According to r2SCAN, PdNb5Ti6 (space group Immm, No. 71) has a partial DOS of Ti 3d states at E_F per eV and Ti atom of 1.37, a partial DOS of Nb 4d states at E_F per eV and Nb atom of 1.22 and a partial DOS of Pd 4d states at E_F per eV and Pd atom of 0.19.
According to r²SCAN+rVV10 shifted to the HSE06 gap, C10H22Br2N4O2 (space group P-1, No. 2) has a refractive index at 589 nm in a direction 28° from the b axis of 1.65, a principal refractive index at 589 nm (axis inclined 36° to c) of 1.70 and a n(589 nm) at 30° from the a axis of 1.74.